| Crystal | Space group | Functional | Theoretical bandgap energy [eV] |
|---|---|---|---|
| BaLi4Sb2 | R-3m | r2SCAN+D3(BJ) | 0.84 |